Calculated properties

crystal  space group  method  remark  result
Al6As4SbP  C222  LDA  -  hole mass (harmonic mean over directions) 0.257 m_e; shear modulus (Hill average) 41.63 GPa; Young's modulus (Hill average) 104.9 GPa; highest zone-centre vibration of the computed cell 419.8 cm⁻¹; energy of mixing from Al3As2Sb and Al3As2P in the I-4m2 structure 3.184 meV/atom; Poisson's ratio (Hill average) 0.260
Ge2CO2  I-4m2  PBE+D3(BJ)  doubtful: differences from other cells or methods may come from unequal k-meshes, smearings or other settings  hole mass (harmonic mean over directions) 0.644 m_e